Calculated properties

[RPBE] a Si dangling bond (backed by three Si) near the interface of SiO2 on Si(001) (model 3), 0.8 Å into the Si from interface 2, total charge 0, reaction: Si• + HCl → Si-Cl + H (remark: one path at one site in one model; the start was held apart, and is no minimum; the released atom ends up bonded, not free; may include a change elsewhere in the stack; not checked against measurements): energy of the initial state relative to the neutral dangling bond alone and HCl in the gas = 1.54 eV
[rev-vdW-DF2] F diffusion toward the bulk at the Si-terminated TaSi2(10-12) surface, θ_F = 4.9 nm⁻² (5 atoms/cell), least-bound atom, IS: lowest subsurface minimum at depth ≤ 2.15 Å, FS: lowest minimum at depth 2.15–4.3 Å, rest of the adlayer still adsorbed (remark: not checked against measurements; a host atom moved far off its site; a lower route may have been missed; the saddle leads to a state with a displaced host atom; not the effective barrier, as the route passes a lower minimum that would trap the atom): energy of the saddle point relative to the starting site (without zero-point energy) = 0.95 eV
[ωB97M-V/C-PCM//B3LYP-D4] aqueous etching of the Si–O linkage of the cluster Si(OH)3-OC2H5, a model of deposited SiO2, by HF, extra explicit waters: 3, etchant: 1 M, mechanism: associative, path: alternative to the lowest found (remark: this method missed its lab check): Gibbs energy barrier at 25 °C (largest rise from the reactants or any minimum reached first) = 73.5 kJ/mol
[optB86b-vdW on r2SCAN geometries] Ni2Al3 (space group P-3m1), Be on Al's site, the lowest of the inequivalent sites (remark: not checked against measurements): solution energy (against bulk Be and bulk Al) = 0.90 eV
[LAK on r2SCAN geometries] gallium zinc oxide (amorphous, 5 Ga per 1 Zn), Ga atom (neighbours O at 1.83, 1.86 and 1.88 Å; H at 1.56 Å; nearest metal Ga at 3.19 Å; 1.56 Å from the defect) at an O vacancy holding one H (charge +1; as H on metal; the missing O was bonded to 3 Ga; nearest metals Ga at 1.7 Å, Ga at 2.3 Å, Ga at 2.5 Å, Ga at 2.9 Å and Ga at 3.3 Å) (remark: such values missed their lab check; a learned potential made the glass): quadrupole coupling C_Q of ⁷¹Ga = -17.7 MHz, field-gradient asymmetry η = 0.35
[r2SCAN+rVV10] WF6/graphite(0001), intact molecule, surface coverage 0.77 nm^-2: net Bader charge on the adsorbate = -0.19 e, work function change on adsorption = 0.88 eV
[r2SCAN+rVV10] pristine Ir(111), loss peak (mostly the C-H stretch of CH3 bonded to N; the 3rd highest in wavenumber of 3 such) in the infrared difference spectrum (after less before, reacting groups only, field normal to the surface, 20 cm-1 line width) of the step NMe2* + H* → HNMe2 (earlier: HNMe2 dissociates at a bond to H), 1.0 nm² per periodic cell (remark: such values missed their lab check in r2SCAN+rVV10; the product may have lower forms): harmonic wavenumber = 2826 cm-1
[r2SCAN molecular dynamics] clean Si(100)-p(2×2) asymmetric-dimer surface after addition of 10.2 Cl/nm², one impact of a neutral 5 eV H atom, polar angle 0°, aim 0.1 Å from highest Si, trajectory clearing Cl at 1.0 Å above the top by 1.85 Å and Si at the top by 0.10 Å, T_slab = 0 K, depth origin at the host's highest atom, positive downward (remark: one trajectory, not a mean): gain in potential energy (at 0.3 fs) = -0.03 eV, gain in potential energy (at 2.3 fs) = 0.04 eV, gain in potential energy (at 4.4 fs) = 0.35 eV, gain in potential energy (at 6.6 fs) = 1.05 eV, gain in potential energy (at 8.9 fs) = 4.74 eV, gain in potential energy (at 10.6 fs) = 1.95 eV
[r2SCAN molecular dynamics] (100) face of TiN with no adsorbed species, one impact of a neutral 35 eV Ar atom, perpendicular impact 0.1 Å from the topmost atom (N), trajectory 0.10 Å from N at the top and 0.10 Å from Ti at −2.2 Å relative to the top, substrate T = 0 K, depth referenced to the highest host atom, negative values above it (remark: one trajectory, not a mean): kinetic energy of the slab (at 188 fs) = 8.89 eV, kinetic energy of the slab (at 229.8 fs) = 9.43 eV
[r2SCAN-D4//ωB97X-D3(BJ)] gas-phase ligand exchange between TiI4 and Ga(CH3)3 to form Ti(CH3)I3 and Ga(CH3)2I (remark: not checked against measurements): transition-state enthalpy at 298 K (relative to the separated reactants, singlet path, step 2 of 2) = 29.1 kJ/mol
[RPBE on r2SCAN geometries] ScAl (space group Pm-3m), Pd migration by the vacancy mechanism, on Al's site, paired with a vacancy of Al, rich limits set by the pure elements or spontaneous vacancies, ignoring other compounds (remark: the same calculation in r2SCAN missed its lab check; the whole cell distorts, so it may depend on the cell's size; an upper bound; diffusion in real samples may be far faster): activation energy of diffusion with equilibrium vacancies (Sc-rich) = 2.66 eV, activation energy of diffusion with equilibrium vacancies (Al-rich) = 3.52 eV
[RPBE//rev-vdW-DF2] cyclo[CCHCHCHCHCH] adsorbed on Si-terminated tetragonal WSi2(112) precovered with 14.5 Si per nm², slab cell with a surface area of 1.24 nm² (remark: the same calculation in rev-vdW-DF2 missed its lab check on clean surfaces; the surface itself rearranges; the layer rearranges into a lower form than its reference; the search may have missed a lower arrangement of the layer): formation energy (against CH4(g) and H2(g)) = 6.76 eV, change in adsorption energy from the clean surface (positive if weaker) = -0.06 eV
[r²SCAN] amorphous InGaZnO_x (In/Ga/Zn molar ratio 1/1/2), Ga atom (bonded to 4 O; 3.27 Å from the defect) at an O vacancy holding two H (charge +2; as one H on metal and a hydroxyl; the missing O was bonded to 2 In and 2 Zn; nearest metals Zn at 1.9 Å, In at 2.2 Å, In at 2.5 Å, Zn at 2.6 Å and Ga at 3.3 Å) (remark: such values missed their lab check; a learned potential made the glass): quadrupole coupling C_Q of ⁷¹Ga = 14.7 MHz, field-gradient asymmetry η = 0.49
[r2SCAN+rVV10] polar orthorhombic Hf0.5Zr0.5O2 (No. 29) with 3.12% of the anions replaced by N and 1.56% of the O sites vacant to balance charge, (001) epitaxial film, biaxial strain of -2%, alloy modelled by one Hf16Zr16O61N2 SQS, spatially uniform switching via a tetragonal structure: mean travel of the anions relative to the cations = 0.561 Å, effective charge of an anion over its travel = -2.04 e
[transition-state theory on PBEsol with r2SCAN+rVV10's prefactor] lone Co adatom at a square-microfaceted A step on Os(0001) (remark: the same calculation in r2SCAN+rVV10 missed its lab check on barriers): rate per path of hopping along the step's foot (25 °C) = 2.1e-07 s⁻¹, rate per path of hopping along the step's foot (100 °C) = 0.0017 s⁻¹, rate per path of hopping along the step's foot (250 °C) = 52 s⁻¹, rate per path of hopping along the step's foot (400 °C) = 16000 s⁻¹
[r2SCAN on r2SCAN+rVV10 geometries] clean (-111)-oriented monoclinic HfO2 surface, F atom (bonded to B) of intact adsorbed BF3, adsorbed at a surface density of 0.76 × 10¹⁴ per cm²: Bader charge of F (ground state) = -0.84 e, Bader charge of F (with the core hole, counting its charge) = 0.01 e, adsorbate's gain of Bader electrons with the core hole (which overstates the charge transfer) = 0.15